Simulation summary

[DFT (PBE)] cubic Mo-Ru-Al compound MoRu2Al [Fm-3m, #225]: cell volume per atom = 14.3 Å³ per atom
[PET-OMAD-S (machine-learned potential)] monoclinic Ta-W-Mo compound TaWMo6 [Pm, #6], biaxially strained by +1% in the (001) plane: cell volume per atom = 15.8 Å³ per atom
[r2SCAN meta-GGA] monoclinic Ga2NP [Pm, #6]: calculated E_gap = 0.00 eV
[rev-vdW-DF2] monoclinic ordered Ge0.25Si0.75O2 [P2/m, #10], -1.2% [100] uniaxial strain: strain energy E_s = 1.102 meV atom⁻¹, uniaxial stress (+ tensile, − compressive) = -3.239 GPa
[revPBE] tetragonal Ba-Ru-Bi compound BaRu2Bi2 [I4/mmm, #139]: cell volume per atom = 27.5 Å³ per atom
[PET-OMat-S (machine-learned potential)] trigonal magnesium nickel oxide (MgNi2O3) [P-3m1, #164], biaxially strained by -2% in the (0001) plane: lowest ω_opt(Γ) (< 0 if imaginary) = 164.0 cm⁻¹
[DFT (PBE)] Fe4CoPt3 [I4/mmm], -1.2% biaxial strain in the (001) plane: N(E) within ~0.2 eV of E_F = 0.802 states/eV per atom, DOS spin polarization near E_F = -58.88 %, maximum site-projected spin moment = 2.808 Bohr magnetons, average in-plane stress (tensile positive) = -3.230 GPa
[PET-MAD-S 1.6 (machine-learned potential)] rhombohedral TiWCP [R3m, #160], biaxially strained by +3.6% in the (10-10) plane: strain energy E_s = 36.09 meV atom⁻¹, average in-plane stress (tensile positive) = 11.82 GPa
[EAM (force field)] cubic Nb [Fm-3m, #225]: energy difference ΔE with respect to the P6/mmm phase = 19.73 meV atom⁻¹
[DFT-LDA] rhombohedral TaWCN [R3m, #160]: N(E) within ~0.2 eV of E_F = 0.320 states/eV per atom, Fermi velocity averaged over the Fermi surface = 6.692 10⁵ m/s
[DFT (PBEsol)] monoclinic Y2GeSiO7 [Cm, #8]: directional harmonic mean hole mass ⟨1/m_h*⟩⁻¹ = 2.866 m_0
[PET-MAD-S 1.6 (machine-learned potential)] hexagonal Mo-Mn-Pt compound Mo3Mn3Pt2 [P-6m2, #187], +0.8% [1-100] uniaxial strain: cell volume per atom = 13.9 Å³ per atom
[rVV10] trigonal B2NP [P-3m1, #164], under 3 GPa: cell volume per atom = 10.4 Å³ per atom
[DFT (PBEsol)] orthorhombic Pb2Cd3S4Se [Imm2, #44]: cell volume per atom = 29.0 Å³ per atom
[DFT (PBEsol)] trigonal niobium chromium germanide (NbCrGe) [P3m1, #156]: calculated E_gap = 0.00 eV
[PBE0] InGaAlAs3 [Pmm2]: calculated direct gap E_g,dir = 2.001 eV
[DFT (PBEsol)] tetragonal calcium zinc arsenide (Ca2ZnAs2) [I4/mmm, #139]: formation enthalpy = -0.79 eV/atom
[DFT-LDA] orthorhombic CuSbS2 [Pnma, #62]: directional harmonic mean hole mass ⟨1/m_h*⟩⁻¹ = 3.015 m_0
[SevenNet-0 (machine-learned potential)] SrRuPt [Imma] (remark: without LO-TO splitting): top zone-centre optical mode = 199 cm⁻¹
[PW91] monoclinic ordered Hf0.5Zr0.5V2N3 [C2/m, #12]: calculated E_gap = 0.00 eV
[HSEsol] Hf2ZrSiO8 [Pmm2]: calculated E_gap = 3.23 eV
[DFT (PBE)] gallium antimonide (GaSb), biaxially strained by +1.5% in the (110) plane, cell otherwise fixed: strain energy E_s = 4.124 meV atom⁻¹, average in-plane stress (tensile positive) = 1.543 GPa
[DFT-LDA] half-Heusler HfPtGe: lowest ω_opt(Γ) (< 0 if imaginary) = 178.6 cm⁻¹
[DFT (PBE)] Bi2VSbO8 [I-4]: mass per unit volume = 7.280 g/cm^3, mean nearest-neighbor separation = 1.930 Å, lattice parameter a = 5.296 Å, c-axis length = 11.69 Å, ⟨d⟩ from the Sb site to its 4 NNs = 1.917 Å
[SevenNet-l3i5 (machine-learned potential)] trigonal zirconium vanadium molybdenum nitride (ZrVMoN3) [P3m1, #156], under 4.5 GPa (remark: doubtful: it relaxed to a cell whose proportions differ from the given one's by over 8%): cell volume per atom = 10.2 Å³ per atom
[r2SCAN meta-GGA] rhombohedral GeZrO4 [R-3m, #166] (remark: doubtful: two programs disagree under PBEsol): m_e* = 0.62 m_0
[rSCAN] CaWO3 [Pm-3m], at 6 GPa: N(E) within ~0.2 eV of E_F = 0.311 states/eV per atom
[MACE-MPA-0 (machine-learned potential)] monoclinic GaAl5N3P3 [Cm, #8], biaxially strained by -0.5% in the (001) plane: cell volume per atom = 15.0 Å³ per atom
[r2SCAN meta-GGA] monoclinic Sn4Ge2Se3Te3 [P2/m, #10], under 4 GPa: cell volume per atom = 26.2 Å³ per atom
[PET-OMat-S (machine-learned potential)] tetragonal Fe-Co-Mn compound Fe5Co3Mn2 [P4/mmm, #123] (remark: without LO-TO splitting): top zone-centre optical mode = 282 cm⁻¹
[DFT (PBEsol)] tin selenide (SnSe), nanosheet, ε_biax = +2.4% in plane: VBM depth below vacuum = 4.74 eV
[HSE06@PBE] aluminum antimonide (AlSb): calculated E_gap = 1.72 eV; vs measured: band gap = 1.63 eV (300 K, bulk)